Computed values

intermetallic FeIr₂Be(110) surface (Fm-3m)
functional: r2SCAN
surface energy: 2.7 J/m^2

sodium tin selenide (Na₂Sn₂Se₃) (C2/c), (11-1) face
functional: r2SCAN+rVV10
surface energy: 0.4 J/m^2

Bi1 Fr3 Na1 Pt2 Sb3(100) surface (Pm)
functional: r2SCAN+rVV10
surface energy: 0.2 J/m^2

LiFeSiO4 (C2221), (010) surface
functional: r2SCAN
surface energy: 1.1 J/m^2

As1 Na1 O5 Tc1(001) surface (Pnma)
functional: r2SCAN
surface energy: 0.6 J/m^2

intermetallic ZrRh₄Ir(112) surface (P4/mmm)
functional: r2SCAN
surface energy: 2.5 J/m^2

copper titanium telluride (CuTi₂Te₄) (Fd-3m), (110) face
functional: r2SCAN
surface energy: 0.5 J/m^2

WC-type vanadium mononitride(11-20) surface (P-6m2)
functional: r2SCAN
surface energy: 3.6 J/m^2

beta-tellurium(VI) oxide(0001) surface
functional: r2SCAN
surface energy: 1.6 J/m^2

Fe4Pt3Ga (I4/mmm), (112) surface
functional: r2SCAN
surface energy: 2.0 J/m^2

2D layered perovskite caesium antimony iodide(10-10) surface
functional: r2SCAN
surface energy: 0.1 J/m^2

intermetallic Sc₂VFe₃(0001) surface (P6₃/mmc)
functional: r2SCAN
surface energy: 2.1 J/m^2

NaLiLu2(NO3)8 (P1), (110) surface
functional: r2SCAN
remark: perhaps lowered by a distortion
surface energy: 0.4 J/m^2

intermetallic HfTi₆Mn₈Al(210) surface (Pm-3m)
functional: r2SCAN
surface energy: 1.8 J/m^2

Heusler Rh₂MnGe(331) surface (Fm-3m)
functional: r2SCAN
surface energy: 1.7 J/m^2

FeNiAs (P4/nmm), (110) surface
functional: r2SCAN
surface energy: 0.7 J/m^2